Relaxed structures from a DFT study of a regular O atom (as a self-trapping site) near the interface of amorphous HfO2 on amorphous InGaZn4O7

They can include metastable forms and reference structures, such as a clean host or a free molecule. Learned potentials proposed many of the starting structures, and made any amorphous part.

A periodic cell (11 Ga, 40 Hf, 11 In, 157 O and 44 Zn atoms, charge +2), relaxed in HSE06:
263
Lattice="11 0 0 0 11 0 0 0 26.5684" pbc="T T T"
O 4.394 8.626 0.093
O 10.956 7.139 0.529
O 2.955 6.492 0.624
O 9.732 9.52 0.845
In 1.521 2.515 0.858
O 6.781 8.989 0.893
Zn 0.191 10.799 1.042
Zn 7.348 7.121 1.101
O 6.176 5.564 1.31
Zn 5.9 1.809 1.441
Zn 2.871 8.394 1.397
O 1.33 4.48 1.468
O 1.868 9.974 1.536
In 8.001 10.524 1.548
O 5.164 10.994 1.511
Zn 4.414 6.015 1.942
O 10.896 1.597 1.998
Zn 3.332 0.068 2.199
Zn 10.186 7.929 2.178
O 7.833 1.444 2.26
O 2.646 1.875 2.49
Zn 5.565 9.181 2.488
O 5.395 3.254 2.593
Ga 9.323 2.365 2.738
O 8.903 4.123 2.67
Zn 6.925 4.377 2.696
O 8.444 7.241 2.771
O 4.265 7.831 2.811
Zn 1.484 5.169 3.233
O 3.463 5.455 3.619
O 7.077 9.963 3.564
Zn 0.996 1.847 3.729
O 0.118 6.492 3.659
In 3.747 3.226 3.756
O 10.283 9.15 3.917
O 4.008 10.548 4.029
In 9.055 5.689 4.115
Zn 5.8 0.216 4.407
O 1.742 3.53 4.449
Zn 8.22 8.636 4.391
O 9.973 1.865 4.475
Ga 3.705 7.122 4.499
O 7.101 4.863 4.621
O 2.215 8.32 4.619
Zn 10.147 10.927 4.699
Ga 0.42 7.924 4.782
O 5.023 2.064 5.045
O 1.288 0.291 5.11
Ga 2.746 10.018 5.188
Zn 6.369 3.357 5.492
O 8.281 7.172 5.663
O 5.067 7.394 5.679
O 10.032 4.922 5.854
Zn 1.023 4.627 5.954
Zn 9.56 3.026 6.081
Zn 6.526 6.132 6.068
O 8.93 10.441 6.12
O 2.29 6.001 6.419
O 6.031 10.845 6.397
O 0.062 7.905 6.577
Ga 1.191 1.301 6.68
Zn 4.672 1.291 6.775
O 7.772 2.408 6.754
Zn 5.372 8.98 6.75
O 5.377 4.505 6.907
O 3.336 9.519 6.892
Ga 7.7 0.501 6.953
O 0.43 2.926 6.956
In 9.468 6.516 7.307
Zn 10.168 9.532 7.339
O 2.861 1.122 7.437
Zn 3.703 5.241 7.496
Zn 1.935 7.539 7.617
O 0.19 0.197 7.769
O 7.657 5.487 8.005
In 6.611 3.623 8.417
O 6.358 8.307 8.356
O 5.264 2 8.517
Ga 2.676 10.406 8.472
Zn 0.647 3.832 8.747
O 10.674 5.52 8.743
O 9.392 8.36 8.746
O 7.736 0.227 8.766
O 2.612 4.088 8.94
O 3.528 6.828 8.91
O 1.525 8.989 8.888
Zn 3.336 2.303 9.213
Zn 4.64 8.315 9.433
Ga 0.289 0.856 9.49
Zn 5.801 0.49 9.574
In 6.742 6.415 9.603
O 4.244 10.218 9.58
In 7.703 9.301 9.793
O 2.088 0.703 9.861
O 10.752 2.523 9.896
O 5.383 4.847 10.068
In 10.915 8.868 10.242
O 7.388 3.067 10.415
Zn 8.292 1.317 10.461
In 3.339 5.424 10.464
Ga 10.259 5.85 10.469
O 10.172 10.816 10.457
O 8.419 6.059 10.896
O 6.07 7.948 10.85
O 4.06 2.072 11.069
O 0.484 7.074 11.097
O 6.933 10.957 11.111
Zn 5.586 3.29 11.357
O 8.918 8.816 11.489
In 3.423 10.96 11.493
Zn 8.427 4.202 11.643
O 10.426 4.492 11.735
Zn 10.78 2.555 11.853
O 1.697 9.753 11.896
O 2.3 4.542 12.106
O 3.727 6.84 12.126
Zn 2.07 7.886 12.083
Zn 9.351 10.552 12.259
O 9.097 1.547 12.366
Zn 2.75 2.606 12.473
Zn 8.274 7.333 12.524
Ga 5.177 7.939 12.527
O 4.743 9.728 12.593
Zn 0.587 5.453 13.019
Zn 6.391 10.796 12.967
O 0.989 1.728 13.174
O 5.146 3.963 13.186
O 6.509 7.026 13.446
O 3.769 0.958 13.465
Zn 1.044 10.73 13.474
O 8.192 4.067 13.576
Zn 3.506 5.099 13.599
O 1.379 7.161 13.755
O 6.598 1.603 13.873
O 9.529 6.635 13.866
O 10.213 9.96 13.917
Ga 8.336 2.242 13.958
Zn 6.484 5.067 13.973
Zn 10.704 8.079 14.336
O 7.195 9.584 14.301
O 2.909 3.183 14.468
O 10.992 4.295 14.625
Zn 4.043 10.307 14.618
Hf 4.84 2.269 14.697
O 4.486 8.29 14.746
O 2.072 9.866 14.925
Hf 1.102 2.747 15.065
O 9.499 1.559 15.261
Hf 9.243 5.21 15.292
Hf 2.611 7.71 15.327
O 3.117 5.791 15.409
Hf 8.757 10.278 15.417
Hf 6.521 7.857 15.524
O 7.259 5.89 15.608
O 4.756 0.72 16.039
O 5.098 3.806 16.049
O 8.476 8.332 16.125
O 8.168 3.7 16.206
O 0.657 7.979 16.166
O 1.105 1.07 16.396
O 7.544 0.503 16.482
O 10.243 9.962 16.721
O 1.776 3.495 16.839
Hf 1.257 9.996 16.868
O 9.762 5.993 17.04
O 5.356 6.597 16.987
O 5.908 9.128 17.024
Hf 3.391 4.734 17.143
O 2.93 8.755 17.111
Hf 8.698 2.045 17.287
Hf 6.604 4.74 17.368
Hf 10.104 7.921 17.54
Hf 5.84 0.105 17.648
O 1.937 0.9 17.589
O 10.208 3.553 18.076
Hf 4.492 7.96 18.173
O 10.187 1.058 18.351
O 7.258 2.966 18.365
O 2.968 6.302 18.35
Hf 0.798 2.478 18.521
O 4.883 4.338 18.497
O 7.674 5.91 18.723
O 0.523 9.234 18.675
O 7.525 0.431 18.931
O 8.794 8.706 18.929
O 4.682 9.954 18.936
O 5.08 1.552 19.185
O 2.281 3.867 19.229
Hf 9.516 5.164 19.222
O 0.117 6.657 19.152
Hf 9.307 10.661 19.611
O 5.608 7.481 19.829
Hf 4.181 3.333 20.1
Hf 1.765 5.729 20.096
Hf 7.19 2.081 20.343
Hf 7.643 7.734 20.293
O 8.623 3.694 20.421
Hf 4.381 0.066 20.549
O 0.603 2.088 20.489
Hf 1.166 8.981 20.527
O 2.37 10.566 20.459
O 2.686 7.622 20.661
O 10.903 4.701 20.773
O 8.947 1.187 20.862
O 8.941 6.446 20.951
O 10.834 10.449 21.045
O 5.88 3.49 21.12
O 3.37 1.778 21.182
O 3.515 5.036 21.201
O 8.315 9.573 21.259
O 6.172 0.573 21.409
Hf 9.975 2.8 21.613
Hf 4.679 7.425 21.682
Hf 1.596 0.905 21.865
O 4.686 9.507 21.858
O 10.945 8.026 22.032
O 6.687 8.045 22.15
O 1.363 5.953 22.314
Hf 10.172 5.943 22.502
O 5.746 5.939 22.616
O 7.826 2.592 22.67
Hf 6.565 10.089 22.721
Hf 9.866 9.906 22.842
O 1.675 3.197 22.911
O 1.657 9.736 22.868
O 10.838 1.208 22.961
Hf 6.515 4.128 22.998
Hf 2.875 4.662 23.134
O 10.268 3.993 23.236
O 3.548 7.303 23.347
Hf 1.516 7.729 23.447
O 8.246 5.529 23.45
O 8.269 10.927 23.543
O 4.581 3.538 23.634
O 2.445 0.992 23.745
O 8.829 8.313 23.767
Hf 7.098 7.132 24.096
O 5.717 0.641 24.212
Hf 0.482 2.509 24.537
O 10.933 6.759 24.45
O 6.046 8.94 24.481
Hf 7.732 1.537 24.657
O 10.826 9.673 24.672
O 2.416 5.703 24.832
Hf 4.072 1.916 24.861
Zn 9.103 4.187 24.93
Hf 1.865 10.467 24.936
O 7.163 3.604 24.974
O 9.517 2.125 25.128
O 5.596 6.144 25.229
O 2.163 8.461 25.235
Hf 3.896 7.171 25.445
O 2.366 2.941 25.564
Hf 9.852 8.136 25.638
O 3.657 0.057 25.761
O 10.949 4.146 25.754
O 8.194 7.043 25.894
O 0.835 0.887 26.011
Hf 5.548 10.204 26.071
O 7.277 0.397 26.291
Zn 5.902 4.43 26.273
O 5.103 2.628 26.385
Hf 1.091 5.649 26.421

A periodic cell (22 Ga, 80 Hf, 22 In, 314 O and 88 Zn atoms, charge +2), relaxed in HSE06:
526
Lattice="11 11 0 -11 11 0 0 0 26.5684" pbc="T T T"
O -6.612 8.601 0.127
O 4.385 8.61 0.11
O -0.055 7.114 0.545
O -0.047 18.125 0.528
O 2.945 6.474 0.641
O 2.943 17.476 0.637
In 1.531 2.498 0.827
O -1.276 20.508 0.835
O -4.228 8.963 0.914
O 6.767 8.962 0.906
O -1.284 9.493 0.88
In 1.48 13.503 0.86
Zn 0.192 21.779 1.026
Zn -3.66 7.095 1.104
Zn 0.161 10.785 1.053
Zn -3.653 18.099 1.101
O -4.837 5.539 1.306
O -4.83 16.549 1.322
O 1.314 4.458 1.435
Zn -8.14 8.371 1.43
Zn 2.865 8.367 1.432
Zn -5.089 12.785 1.431
Zn 5.895 12.782 1.425
O 1.872 9.968 1.467
O -5.834 10.97 1.528
O 5.156 10.97 1.505
O 1.297 15.466 1.477
O -9.151 9.949 1.573
In -3.013 10.501 1.571
In 7.986 10.498 1.55
O -0.102 1.586 1.98
Zn 4.421 6.031 1.966
O -0.125 12.576 2.024
Zn 4.414 17.018 1.959
Zn -0.831 7.914 2.183
Zn -7.673 11.05 2.187
Zn 3.321 11.06 2.176
O 7.839 12.425 2.246
Zn -0.819 18.923 2.169
O -3.173 12.419 2.294
Zn -5.455 9.146 2.51
Zn 5.537 9.145 2.497
O -8.351 12.863 2.462
O 2.632 12.864 2.483
O -5.58 14.216 2.605
O 5.4 14.223 2.584
Ga -1.675 2.351 2.723
O -2.1 4.11 2.668
Zn -4.08 4.357 2.69
O -2.098 15.112 2.68
Zn -4.076 15.367 2.702
O -2.569 7.225 2.778
Ga -1.69 13.352 2.763
O -2.556 18.233 2.771
O -6.762 7.806 2.858
O 4.227 7.808 2.868
Zn 1.478 5.154 3.189
Zn 1.482 16.162 3.227
O 3.457 5.412 3.598
O -3.947 9.945 3.579
O 7.056 9.949 3.562
O 3.463 16.423 3.618
Zn 0.996 1.83 3.702
O 0.119 6.485 3.655
Zn 0.992 12.844 3.731
In -7.253 14.212 3.733
In 3.748 14.203 3.744
O 0.118 17.494 3.659
O -0.738 9.148 3.927
O -0.738 20.157 3.911
O -7.008 10.562 4.033
O 3.983 10.572 4.026
In -1.948 5.68 4.112
In -1.945 16.688 4.117
O 1.731 3.514 4.419
Zn -2.786 8.638 4.403
Zn 8.21 8.642 4.396
Zn -5.215 11.223 4.402
Zn 5.784 11.189 4.42
O 1.743 14.523 4.448
O -1.031 1.865 4.468
O -1.034 12.869 4.499
O -3.898 4.859 4.616
Ga 3.618 7.036 4.596
O 2.189 8.34 4.589
O -3.898 15.869 4.624
Ga 3.648 18.067 4.565
O 2.193 19.33 4.609
Zn -0.857 10.93 4.71
Zn 10.129 10.93 4.708
Ga 0.408 7.926 4.777
Ga 0.401 18.937 4.774
O -5.987 13.07 5.045
O 5.031 13.062 5.044
O -9.726 11.294 5.102
O 1.276 11.292 5.101
Ga -8.269 10.018 5.18
Ga 2.733 10.017 5.181
Zn -4.632 14.359 5.489
Zn 6.375 14.353 5.493
O -2.715 7.169 5.664
O -5.943 7.385 5.693
O 5.044 7.376 5.702
O -2.717 18.179 5.661
Zn 1.051 4.66 5.898
O -0.951 4.936 5.852
Zn 1.044 15.656 5.933
O -0.955 15.938 5.857
Zn -1.43 3.036 6.075
Zn -4.472 6.134 6.065
O -2.093 10.435 6.114
O 8.909 10.429 6.121
Zn -1.432 14.043 6.096
Zn -4.477 17.14 6.07
O 2.376 6.065 6.24
O 2.35 17.056 6.322
O 6.008 10.82 6.408
O -4.991 10.858 6.398
O 0.092 7.916 6.584
O 0.064 18.922 6.576
Ga 1.181 1.326 6.659
Zn -5.638 8.986 6.74
Ga 1.202 12.316 6.665
O -3.233 13.421 6.748
O 7.778 13.404 6.749
Zn 5.319 8.942 6.825
Zn -6.339 12.319 6.778
Zn 4.689 12.296 6.779
O 0.458 2.97 6.932
O -7.696 9.499 6.89
O 3.271 9.48 6.901
Ga -3.314 11.515 6.94
O 0.46 13.953 6.936
O -5.639 15.494 6.894
O 5.383 15.513 6.9
Ga 7.679 11.489 6.962
In -1.525 6.536 7.308
Zn -0.828 9.551 7.328
In -1.54 17.541 7.309
O -8.155 12.12 7.421
O 2.875 12.108 7.41
Zn -0.832 20.552 7.357
Zn 3.715 5.306 7.466
Zn 2.023 7.653 7.547
Zn 3.714 16.279 7.478
Zn 1.959 18.613 7.572
O 0.127 0.268 7.742
O 0.17 11.23 7.737
O -3.336 5.501 8.004
O -3.371 16.521 7.986
O -4.652 8.328 8.347
O 6.281 8.321 8.423
In 6.617 14.639 8.417
In -4.421 14.663 8.427
Ga -8.337 10.436 8.467
Ga 2.678 10.436 8.501
O -5.779 13.034 8.525
O 5.273 13.012 8.515
Zn 0.641 3.873 8.725
O -0.328 5.555 8.748
O -1.635 8.376 8.716
Zn 0.646 14.862 8.727
O -0.315 16.555 8.718
O 3.512 6.854 8.783
O 7.705 11.237 8.774
O -3.3 11.257 8.751
O -1.623 19.392 8.76
O 2.598 4.142 8.931
O 1.512 9.038 8.914
O 2.617 15.126 8.903
O 3.501 17.872 8.871
O 1.47 20.058 8.856
Zn 3.343 13.339 9.198
Zn -7.695 13.351 9.227
Zn -6.36 8.336 9.43
Ga 0.267 0.903 9.466
Ga 0.275 11.894 9.462
In -4.235 6.439 9.605
O -6.788 10.236 9.58
O 4.218 10.237 9.634
Zn -5.237 11.518 9.565
Zn 5.777 11.511 9.622
In -4.274 17.481 9.589
Zn 4.563 8.297 9.653
In -3.32 9.339 9.785
In 7.698 9.334 9.837
O -8.936 11.741 9.849
O 2.077 11.775 9.832
O -0.303 13.559 9.823
O -0.256 2.575 9.876
O 5.383 15.882 10.036
O -5.642 15.922 10.082
In -0.129 8.892 10.212
In -0.092 19.932 10.273
In 3.307 5.525 10.438
O -0.868 10.841 10.38
Zn -2.755 12.346 10.436
O -3.668 14.104 10.405
O 7.419 14.11 10.418
In 3.336 16.474 10.438
Ga -0.727 16.911 10.444
Ga -0.733 5.889 10.478
O 10.139 10.895 10.454
Zn 8.307 12.345 10.466
O -4.935 7.967 10.837
O -2.57 17.106 10.847
O -2.57 6.09 10.911
O 6.237 8.034 10.927
O 4.093 13.113 11.039
O 0.46 7.134 11.109
O -4.119 10.978 11.085
O 6.959 11.018 11.14
O -6.998 13.117 11.09
O 0.516 18.116 11.052
Zn 5.61 14.338 11.346
Zn -5.475 14.345 11.371
O -2.099 8.86 11.463
In -7.611 10.982 11.498
In 3.373 11.022 11.542
O -2.013 19.866 11.518
O 3.729 7.308 11.59
Zn -2.582 15.256 11.587
Zn -2.548 4.244 11.669
O -0.529 4.536 11.742
O -0.582 15.544 11.692
Zn -0.224 2.592 11.829
Zn -0.236 13.612 11.781
O -9.354 9.775 11.894
O 1.628 9.938 11.999
Zn 2.031 8.076 12.084
O 2.319 15.609 12.076
O 3.728 17.879 12.096
Zn 2.062 18.904 12.089
O 2.393 4.675 12.165
Zn -1.56 10.6 12.219
Zn 9.373 10.604 12.298
O -1.933 12.582 12.286
O 9.121 12.591 12.404
Zn 2.777 13.678 12.411
Zn -2.703 7.392 12.546
Ga -5.819 7.95 12.523
Zn -8.296 13.644 12.499
Zn -2.772 18.371 12.484
Ga 5.169 8.023 12.556
O -6.288 9.726 12.577
O 4.778 9.824 12.626
Zn -4.638 10.782 12.942
Zn 0.636 5.525 13.02
Zn 6.43 10.866 12.998
O 1.047 12.873 12.987
Zn 0.596 16.422 13.02
O 0.95 1.764 13.164
O -5.925 14.949 13.222
O 5.214 15.011 13.166
O 6.474 6.989 13.401
O -4.478 7.054 13.441
Zn -9.937 10.764 13.505
O -7.315 11.913 13.467
O 3.828 12.021 13.458
O -2.863 15.074 13.508
O -2.743 4.146 13.604
Zn 3.537 16.104 13.599
O 1.463 7.203 13.713
Zn 1.035 10.906 13.704
O 1.372 18.148 13.746
Zn 3.42 4.929 13.842
O -4.511 12.6 13.811
Ga -2.779 13.245 13.842
O -1.511 17.662 13.839
O -1.464 6.716 13.904
O -0.8 9.982 13.868
O 6.7 12.66 13.917
Zn -4.56 16.056 13.933
Zn -4.465 5.109 13.984
Ga 8.428 13.33 14.001
O -0.8 20.988 13.98
Zn -0.225 8.145 14.302
O 7.182 9.539 14.276
O -3.845 9.6 14.3
Zn -0.295 19.067 14.313
O 3.003 14.239 14.41
O 2.81 3.104 14.498
Zn -6.974 10.281 14.633
Zn 4.081 10.32 14.584
O -0.06 15.269 14.583
O 0.029 4.438 14.651
O 4.497 8.188 14.654
O -6.53 8.274 14.742
Hf -6.249 13.22 14.722
Hf 4.889 13.297 14.677
O -8.949 9.835 14.931
O 2.208 9.797 14.928
Hf 1.18 13.736 14.985
Hf 0.897 2.738 15.098
O -1.743 12.501 15.163
Hf -1.773 16.2 15.235
O -1.236 1.903 15.285
Hf 2.601 18.686 15.335
Hf -1.719 5.318 15.358
Hf 2.572 7.761 15.398
Hf -2.254 10.344 15.37
O 3.101 16.773 15.423
O 3.058 5.793 15.512
Hf 6.464 7.793 15.492
Hf -4.482 7.891 15.535
Hf 8.724 10.122 15.458
O -3.725 5.94 15.631
O 0.956 11.915 15.614
O -3.787 16.851 15.57
O -6.257 11.675 16.047
O 4.826 11.737 16.009
O 5.12 14.827 16.047
O 0.641 7.935 16.125
O -2.546 8.376 16.139
O -5.987 14.767 16.065
O -2.547 19.254 16.137
O -2.811 3.786 16.243
O -2.858 14.718 16.177
O 0.64 18.961 16.16
O 7.67 11.548 16.412
O -9.848 12.02 16.399
O -0.73 10.007 16.593
O -3.469 11.442 16.58
O 1.692 3.477 16.842
O 1.842 14.353 16.817
O -0.78 20.924 16.791
O 5.91 9.147 16.946
Hf -9.758 9.967 16.889
Hf 1.319 10.315 16.867
O -5.65 6.575 17.014
O 5.376 6.609 16.985
O -5.135 9.101 17.048
O -1.234 16.95 16.985
O -8.085 8.724 17.115
Hf 3.388 15.667 17.139
Hf 3.338 4.687 17.2
O -1.205 6.057 17.16
O 2.915 8.781 17.182
Hf -2.279 13.067 17.209
Hf 8.756 13.106 17.275
Hf -4.404 15.71 17.348
Hf -4.408 4.75 17.381
Hf -0.895 8.072 17.456
Hf 5.882 11.099 17.618
O -9.069 11.871 17.626
Hf -0.87 18.839 17.568
Hf -5.158 11.073 17.689
O -0.772 14.48 18.022
O -0.787 3.578 18.115
O 1.962 11.727 18.077
Hf -6.534 7.927 18.194
Hf 4.497 7.963 18.166
O -0.796 1.066 18.347
O -0.859 12.017 18.293
O -3.741 13.886 18.332
O 7.247 13.91 18.332
O 2.949 17.25 18.336
O 3.004 6.285 18.404
Hf 0.801 2.469 18.535
Hf 0.896 13.308 18.506
O -6.102 15.323 18.503
O 4.871 15.279 18.506
O 0.357 9.391 18.621
O -3.305 16.827 18.69
O 0.551 20.175 18.708
O -3.353 5.873 18.766
O -2.233 8.681 18.931
O 4.767 9.927 18.908
O 7.534 11.362 18.895
O -2.194 19.653 18.93
O -6.347 9.922 18.971
O -3.531 11.297 19.045
O 0.099 17.571 19.102
O 2.321 3.847 19.208
Hf -1.482 5.214 19.242
O -5.914 12.523 19.205
O 5.106 12.517 19.195
O 2.285 14.821 19.216
Hf -1.46 16.045 19.164
O 0.279 6.855 19.346
Hf -1.659 10.624 19.584
Hf 9.32 10.623 19.578
O -5.391 7.463 19.84
O 5.622 7.452 19.831
Hf 1.815 5.7 20.15
Hf -6.771 14.309 20.107
Hf 4.146 14.251 20.092
Hf 1.776 16.683 20.065
Hf -3.364 7.733 20.304
Hf 7.661 7.687 20.298
Hf -3.778 13.009 20.338
Hf 7.157 13.03 20.298
O -2.397 3.696 20.388
Hf 1.054 8.785 20.375
O -2.348 14.611 20.404
O 0.583 2.105 20.504
O -8.633 10.59 20.477
Hf 4.354 10.985 20.521
O 0.632 12.984 20.507
O 2.396 10.307 20.553
Hf -6.619 11.05 20.575
O 2.71 18.606 20.616
Hf 1.197 19.986 20.57
O 2.689 7.561 20.743
O -0.101 4.71 20.764
O 8.931 12.166 20.817
O -0.077 15.647 20.751
O -2.019 12.123 20.869
O -2.06 17.377 20.939
O -2.044 6.451 20.955
O -0.175 21.443 21.032
O -0.137 10.334 21.054
O 5.856 14.426 21.115
O -5.072 14.46 21.113
O 3.541 4.977 21.249
O 8.327 9.543 21.249
O 3.327 12.662 21.168
O -7.623 12.785 21.18
O 3.517 16.005 21.17
O -2.672 9.528 21.294
O 6.162 11.521 21.382
O -4.842 11.559 21.461
Hf -1.081 2.787 21.595
Hf -0.966 13.73 21.584
Hf -6.329 7.409 21.678
Hf 4.691 7.386 21.689
Hf 1.581 11.705 21.843
O -6.323 9.48 21.879
O 4.712 9.46 21.858
Hf -9.404 11.939 21.867
O -0.069 19.002 22.027
O -0.039 7.974 22.063
O -4.325 8.016 22.169
O 6.71 8.006 22.153
O 1.364 16.952 22.29
O 1.382 5.885 22.357
Hf -0.815 5.936 22.513
Hf -0.814 16.877 22.462
O -5.268 5.902 22.614
O 5.762 5.904 22.639
Hf -4.432 10.06 22.738
Hf 6.573 10.058 22.705
O -3.176 13.532 22.693
O 7.85 13.572 22.654
O -9.352 9.685 22.843
Hf 9.87 9.89 22.829
O 1.666 3.11 22.902
Hf -1.128 9.857 22.855
O -0.157 12.16 22.94
O -0.165 1.164 22.981
O 1.62 9.73 23.005
O 1.72 14.273 22.972
Hf -4.461 15.083 23.001
Hf 6.511 15.092 22.968
Hf 2.93 15.709 23.13
O -0.731 3.963 23.228
Hf 2.87 4.574 23.164
O -0.72 14.941 23.208
O 3.528 18.241 23.337
O -2.753 5.502 23.439
O 3.589 7.319 23.383
Hf 1.564 7.706 23.436
O 8.274 10.918 23.53
O -2.737 16.492 23.458
Hf 1.486 18.695 23.46
O -2.731 10.872 23.572
O -6.4 14.486 23.633
O 4.594 14.512 23.63
O -8.464 11.914 23.702
O -2.157 8.247 23.767
O 2.345 12 23.784
O -2.185 19.313 23.783
Hf -3.909 7.095 24.101
Hf -3.897 18.098 24.094
O -5.28 11.596 24.248
O 5.72 11.616 24.192
Hf 0.435 2.493 24.538
O -0.036 6.734 24.47
O -4.961 8.902 24.504
O 6.051 8.911 24.484
Hf 0.54 13.468 24.499
O -0.08 17.725 24.456
O -0.24 9.685 24.74
Hf -3.237 12.507 24.66
Hf 7.707 12.508 24.65
O -0.153 20.632 24.658
O 2.454 5.656 24.841
Hf 4.042 12.896 24.843
Zn -1.917 4.173 24.918
Hf -9.126 10.447 24.903
Hf -6.908 12.868 24.863
Zn -1.867 15.139 24.909
O 2.409 16.7 24.85
Hf 1.833 10.426 25.002
O -3.827 14.569 24.988
O 7.151 14.583 24.952
O -1.51 2.111 25.145
O -1.455 13.092 25.108
O -5.421 6.119 25.232
O 2.19 19.457 25.222
O 5.604 6.124 25.251
O 2.125 8.399 25.268
O 2.353 2.905 25.513
Hf 3.904 7.147 25.466
Hf -7.114 7.16 25.459
Hf -1.146 8.102 25.643
O 2.392 13.913 25.604
Hf -1.157 19.115 25.63
O -0.063 4.14 25.741
O 3.665 11.026 25.729
O -0.025 15.103 25.742
O -7.353 11.032 25.795
O -2.816 7.012 25.9
O -2.806 18.016 25.899
O 0.833 0.862 25.987
O 0.822 11.882 26.049
Hf -5.453 10.177 26.091
Hf 5.544 10.177 26.06
O -3.729 11.387 26.32
O 7.273 11.365 26.285
Zn -5.095 15.408 26.277
Zn 5.882 15.4 26.259
Hf 1.088 5.65 26.396
O -5.917 13.618 26.401
O 5.114 13.586 26.36
Hf 1.078 16.625 26.419
